Simulation summary

LAK on r2SCAN geometries run on indium-doped cubic ZnS (space group F-43m), 3.12% Zn-site substitution, 8.0×10²⁰ cm⁻³, neutral dopants on a regular lattice, r2SCAN cell of the dopant-free crystal, SOC off (remark: not checked against measurements) finished: theoretical mean energy of the majority-spin In s level in the gap above the valence band edge = 2.68 eV, theoretical lower edge of the majority-spin In s in-gap level relative to the valence band maximum = 2.53 eV, theoretical top of the majority-spin-channel In s defect band in the gap, referenced to the VBM = 2.72 eV, occupation of the in-gap In s level in the majority-spin channel = 100 %, In site projection of the spin-majority In s-derived gap state = 43 %